DFT results

Task: estimate the rev-vdW-DF2//r2SCAN+rVV10 result for the reaction CH3O3S* → CH3* + O3S* at a full inhibitor layer of methanesulfonic acid (bound by MeSO3H → CH3SO3* + ½ H2; 5.9 per nm²) on clean Mo(110) surface (1.54 nm² cell) (remark: r2SCAN+rVV10 missed its lab check on layers' densities and losses; from a constrained structure, not a true saddle; its electronic state is in doubt; other bonds change too; the path was followed in a higher electronic state; the saddle may be that of another motion).
Answer: energy barrier 1.38 eV

Task: estimate the transition-state theory on rev-vdW-DF2//r2SCAN+rVV10 result for the reaction Si2H6 → SiH2(SiH3)* + H* on amorphous HfO₂ film surface with an areal OH density of 6.7/nm² (1.19 nm² cell, gas at 10 Pa) (remark: this method missed its lab check on sticking probabilities; a lower path may exist; one patch of a glass that a learned potential made; other bonds change too; the saddle may be that of another motion; with estimated vibrations).
Answer: log10(k/s⁻¹) from the adsorbed state at 250 °C 1.8

Q: What does transition-state theory on rev-vdW-DF2//r2SCAN+rVV10 give for the reaction O-[C3H9Si]* + MoCl5 → O-MoCl4* + [C3H9Si]Cl at a full inhibitor layer of (dimethylamino)trimethylsilane (bound by SiMe3(NMe2) + H* → SiC3H9* + C2H7N; 2.7 per nm²), less one molecule per cell, on amorphous MoO₃ with an OH density of 4.1 nm⁻², as a model of native Mo oxide (1.46 nm² cell, gas at 10 Pa) (remark: not checked against measurements; a product has no bond to the surface, and might desorb; a surface atom is drawn up, over an unknown barrier; its electronic state is in doubt; may be too low, as electrons probably enter the slab's coarsely sampled conduction band; one patch of a glass that a learned potential made; other bonds change too; with estimated vibrations)?
A: The log10 of the net turnover frequency in s⁻¹ at 250 °C, neglecting competing reactions is -18.4, the log10 of the net turnover frequency in s⁻¹ at 400 °C, neglecting competing reactions is -14.4 and the log10 of the net turnover frequency in s⁻¹ at 550 °C, neglecting competing reactions is -11.8.

Q: What does transition-state theory on rev-vdW-DF2//r2SCAN+rVV10 give for the reaction Mo(cht)(CO)3 → Mo(cht)(CO)2* + CO* (Mo(cht)(CO)3 = tricarbonyl(cycloheptatriene)molybdenum) at a full inhibitor layer of acetylacetone (enol) (bound by Hacac → C5H7O2* + ½ H2; 3.4 per nm²) on clean TiN(100) surface (1.78 nm² cell, gas at 10 Pa) (remark: not checked against measurements; from a constrained structure, not a true saddle; its electronic state is in doubt; the final products' energy is unknown; with estimated vibrations)?
A: The log10 of the net turnover frequency in s⁻¹ at 150 °C, neglecting competing reactions is -51.7, the log10 of the net turnover frequency in s⁻¹ at 250 °C, neglecting competing reactions is -42.4 and the log10 of the net turnover frequency in s⁻¹ at 350 °C, neglecting competing reactions is -36.1.

Q: What does r2SCAN+rVV10 give for the reaction Ru(acac)3 → C15H20O6Ru* + H* (by C-H scission; Ru(acac)3 = tris(acetylacetonato)ruthenium) on bare Ru(0001) (1.57 nm² cell) (remark: this method missed its lab check on barriers; crowded by its periodic images; the adsorbed molecule has a nearly broken bond)?
A: The activation barrier from the adsorbed state is 1.27 eV.

Task: estimate the rev-vdW-DF2//r2SCAN+rVV10 result for the reaction C6H6N* + H2O → aniline + OH* at a full inhibitor layer of aniline (bound by aniline + OH* → C6H6N* + H2O; 3.8 per nm²) on disordered RuO₂ adlayer on Ru(0001) with surface OH coverage of 3.8 per nm² (model of native RuOx on Ru) (1.57 nm² cell) (remark: r2SCAN+rVV10 missed its lab check on layers' densities and losses; its electronic state is in doubt; one patch of a glass that a learned potential made).
Answer: energy change of reaction from isolated reactants to adsorbed products 0.15 eV and overall reaction energy, separated reactants to separated products 0.86 eV

Q: What does transition-state theory on optB88-vdW//r2SCAN+rVV10 give for tetrakis(dimethylamido)hafnium adsorbed on a full inhibitor layer of acetone (bound by acetone → C3H5O* + ½ H2; 4.7 per nm²), less one molecule per cell, on bare W(110) (1.48 nm² cell, gas at 10 Pa) (remark: not checked against measurements; with estimated vibrations)?
A: The log10 of the equilibrium site occupancy (fraction of sites) by the intact molecule at 250 °C, neglecting reactions is -5.5.

Q: What does transition-state theory on optB88-vdW//r2SCAN+rVV10 give for the reaction Hf(NEtMe)4 → Hf(NEtMe)3* + NEtMe* (opening one of the surface's Si-O bonds; Hf(NEtMe)4 = tetrakis(ethylmethylamido)hafnium) on amorphous SiO₂ with 4.1 Si-CH₃ groups/nm² (1.45 nm² cell, gas at 10 Pa) (remark: r2SCAN+rVV10 missed its lab check on sticking probabilities; a lower path may exist; may include the release of crowding strain; one patch of a glass that a learned potential made; the saddle covers only part of the step; the slab may have a lower form)?
A: The log10 of the net turnover frequency in s⁻¹ at 150 °C, neglecting competing reactions is -16.0, the log10 of the net turnover frequency in s⁻¹ at 250 °C, neglecting competing reactions is -14.5, the log10 of the net turnover frequency in s⁻¹ at 350 °C, neglecting competing reactions is -13.5 and the log10 of the net turnover frequency in s⁻¹ at 450 °C, neglecting competing reactions is -12.8.

Task: estimate the rev-vdW-DF2//r2SCAN+rVV10 result for the reaction O-H* + HfCp(NMe2)3 → O-Hf(C5H5)(NMe2)2* + HNMe2 (HfCp(NMe2)3 = (cyclopentadienyl)tris(dimethylamido)hafnium) on hydroxyl-covered hexagonal La₂O₃(0001) (OH coverage 10.0 nm⁻²) (1.20 nm² cell) (remark: r2SCAN+rVV10 missed its lab check on barriers; the slab has a lower form; the surface has many forms, and lower ones may exist).
Answer: E_TS − E(separated reactants) -0.76 eV

Task: estimate the r2SCAN+rVV10 result for the reaction O-H* + WOCl4 → O-WOCl3* + HCl at a full inhibitor layer of (dimethylamino)trimethylsilane (bound by SiMe3(NMe2) + H* → SiC3H9* + C2H7N; 2.7 per nm²) on amorphous Al₂O₃ film surface with an areal OH density of 7.2/nm² (1.11 nm² cell) (remark: one patch of a glass that a learned potential made; the slab has a lower form).
Answer: Bader charge on the reacting O atom in the transition state -1.27 e, Bader charge on the reacting H atom in the transition state 0.45 e, Bader charge on the reacting W atom in the transition state 2.72 e and Bader charge on the reacting Cl atom in the transition state -0.51 e

Q: What does r2SCAN+rVV10 give for the reaction Hf(NMe2)4 → Hf(NMe2)3* + NMe2* (Hf(NMe2)4 = tetrakis(dimethylamido)hafnium) at a full inhibitor layer of (dimethylamino)trimethylsilane (bound by SiMe3(NMe2) + H* → SiC3H9* + C2H7N; 2.8 per nm²) on hydroxylated wurtzite ZnO(0001), with 5.6 bridging OH per nm² (1.44 nm² cell) (remark: an unconfirmed saddle; the polar slab has an unscreened field)?
A: The Bader charge on the reacting Zn atom in the transition state is 1.30 e, the Bader charge on the reacting O atom in the transition state is -1.24 e, the Bader charge on the reacting Hf atom in the transition state is 2.44 e and the Bader charge on the reacting N atom in the transition state is -1.25 e.

Task: estimate the rev-vdW-DF2//r2SCAN+rVV10 result for the reaction CCTBA → Co2(CO)5(C6H10)* + CO* (CCTBA = dicobalt hexacarbonyl tert-butylacetylene) at a full inhibitor layer of aniline (bound by aniline → C6H6N* + ½ H2; 5.4 per nm²), less one molecule per cell, on bare Cu(111) (1.48 nm² cell) (remark: not checked against measurements; a higher saddle may lie on the way; a surface atom is drawn up, over an unknown barrier; an unconfirmed saddle).
Answer: E_TS − E(separated reactants) 2.20 eV and activation barrier from the adsorbed state 2.93 eV